DFT results

Compound  Space group  Case  Functional  Remark  Result
trigonal CoNi4Pd  P3m1  [11-20] axis strained uniaxially by +1.2%  r2SCAN  -  lowest zone-centre optic mode frequency (negative when imaginary) 62.42 cm⁻¹
cubic FeGaMnPt  F-43m  -  HSE06  doubtful  lowest zone-centre optic mode frequency (negative when imaginary) -157.7 cm⁻¹
Ba4SbP  P4/mmm  -  PBEsol  -  lowest zone-centre optic mode frequency (negative when imaginary) 43.94 cm⁻¹; phonon-limited in-plane resistivity ρab at 300 K 70.59 μΩ-cm; ρph(300 K) along c 70.98 μΩ-cm; λe-ph 0.289; 300 K electron mean free path 5.067 nm
orthorhombic F5HfK  Immm  -  BLYP+U  -  lowest zone-centre optic mode frequency (negative when imaginary) 43.91 cm⁻¹; average high-frequency dielectric constant 1.858; directionally averaged long-wavelength refractive index 1.363
ZrRuCuZn  Pmmm  -  PBEsol  -  lowest zone-centre optic mode frequency (negative when imaginary) 124.6 cm⁻¹; λe-ph 0.547; 300 K electron mean free path 3.912 nm
Mg4BiAsN6  Cm  -  r2SCAN  -  lowest zone-centre optic mode frequency (negative when imaginary) 135.0 cm⁻¹; average high-frequency dielectric constant 5.434; directionally averaged long-wavelength refractive index 2.331
orthorhombic CuMo2Nb  Ama2  -  PBEsol  -  lowest zone-centre optic mode frequency (negative when imaginary) 55.09 cm⁻¹
VPt3  Pm-3m  +3% uniaxial strain along [001], other dimensions held  PBEsol  -  lowest zone-centre optic mode frequency (negative when imaginary) 95.83 cm⁻¹
monoclinic FeNbTi2V2  C2/m  -  PBEsol  -  lowest zone-centre optic mode frequency (negative when imaginary) 127.0 cm⁻¹
Ga2SeS  R3m  -  SevenNet-l3i5+D3(BJ) (machine-learned potential)  -  lowest zone-centre optic mode frequency (negative when imaginary) 14.69 cm⁻¹
tetragonal Co4NiSc5  P4/mmm  [100] axis strained by +2.4%, remaining dimensions unchanged  r2SCAN  -  lowest zone-centre optic mode frequency (negative when imaginary) 62.91 cm⁻¹
hexagonal AuRbS  P-6m2  -  PBEsol  -  lowest zone-centre optic mode frequency (negative when imaginary) 65.91 cm⁻¹
NaCl-type BaO  -  (001)-plane biaxial strain: -0.5%  r2SCAN  doubtful: two programs disagree under PBEsol  lowest zone-centre optic mode frequency (negative when imaginary) 90.54 cm⁻¹
monoclinic LuO4W  P2/c  -  r2SCAN  -  lowest zone-centre optic mode frequency (negative when imaginary) 82.09 cm⁻¹
spinel GeNi2O4  -  at 12 GPa  r2SCAN  -  lowest zone-centre optic mode frequency (negative when imaginary) 174.8 cm⁻¹
wurtzite InP  P63mc  +3% shear strain between [11-20] and [0001]  HSE06  -  lowest zone-centre optic mode frequency (negative when imaginary) 55.87 cm⁻¹
tetragonal Al2HfPd  P4/mmm  -  r2SCAN  -  lowest zone-centre optic mode frequency (negative when imaginary) 113.1 cm⁻¹; phonon-limited in-plane resistivity ρab at 300 K 12.17 μΩ-cm; ρph(300 K) along c 13.94 μΩ-cm; λe-ph 0.318; 300 K electron mean free path 10.12 nm
Mo3As  Pm-3n  -  HSE06  -  lowest zone-centre optic mode frequency (negative when imaginary) 100.7 cm⁻¹
orthorhombic Ba2GeSn  Amm2  -  HSEsol  -  lowest zone-centre optic mode frequency (negative when imaginary) 68.95 cm⁻¹
rhombohedral AlFe2Ni2  R-3m  -  r2SCAN  -  lowest zone-centre optic mode frequency (negative when imaginary) 182.2 cm⁻¹
monoclinic SScTe3Tl2Y  Pm  -  PBEsol  -  lowest zone-centre optic mode frequency (negative when imaginary) 28.19 cm⁻¹
α-SeSn  Pnma  [100] axis strained uniaxially by +1.6%  rVV10  -  lowest zone-centre optic mode frequency (negative when imaginary) 20.48 cm⁻¹
Zn2SnGeAs4  I-4  -  r2SCAN  -  lowest zone-centre optic mode frequency (negative when imaginary) 69.81 cm⁻¹; mean phonon thermal conductivity κph at a temperature of 300 K 15.71 W/(m K); phonon thermal conductivity perpendicular to the c-axis at 300 K 15.44 W/(m K); lattice thermal conductivity κL along c at 300 K 16.24 W/(m K); direction-averaged lattice contribution to the thermal conductivity at 300 K with every element isotopically pure 16.12 W/(m K)
monoclinic AlGaMgSe2Te2  C2  -  r2SCAN  -  lowest zone-centre optic mode frequency (negative when imaginary) 61.70 cm⁻¹; average high-frequency dielectric constant 6.206; directionally averaged long-wavelength refractive index 2.491